Computed values

## Mg4RhAu [P4/mmm]
AM05 results
density of electronic states g(E) within roughly 0.2 eV on either side of the Fermi level: 0.264 states/eV per atom